First-principles data

[LDA] monoclinic Y3SnTe2 (C2/c), I(Te) defect (site 2 of 2), 1 in 12 (remark: doubtful: it includes the strain energy of another functional's geometry): substitution energy = 0.65 eV
[LDA] monoclinic ordered Hf0.6Zr0.4S0.4Se1.6 (Cm), 2D sheet, 1 layer: electron affinity = 5.35 eV
[TASK] monoclinic YSc5InN7 (Cm): theoretical widest gap near the Fermi level = 1.415 eV, theoretical gap between filled and empty levels = 1.415 eV
[PBEsol+DMFT] orthorhombic thallium nickelate (Pnma), (100) surface, 5.3 Å film: largest lasting moment of a d shell in the paramagnet = 0.963 μB, largest instantaneous moment of a d shell = 1.380 μB